crystal	space group	theory	remark	energy of mixing from Zn2Si and Pb2Si in the Fm-3m structure [meV/atom]
cubic zinc lead silicide ZnPb3Si2	#224	r2SCAN	doubtful: the cell and its end members may not have kept one structure	151.3
cubic zinc lead silicide Zn5Pb3Si4	#215	PBEsol	doubtful: the cell and its end members may not have kept one structure	144.5